First-principles data

With PBEsol+U, we obtain for the trigonal TlCrOsO6(11-20) surface (P312, trigonal) (d_slab = 10.2 Å) (remark: doubtful: it includes the strain energy of another functional's geometry) a specific surface energy of 0.41 J m⁻².